Computed values

formula, system, theory, remark, "layer-9-to-layer-2 segregation energy, negative values favour segregation [eV]", "segregation energy from the ninth to the third atomic layer (under a dimer row), negative if favourable [eV]"
"bare Ge(001)-(2×1) surface, biaxial strain −3.0%", "neutral N atom on Ge's site, 1.20 nm² supercell", RPBE//r2SCAN+rVV10, r2SCAN+rVV10 missed its lab check; includes a rearrangement of the surface; may include the trapping of the dopant's carrier, -1.29, -1.03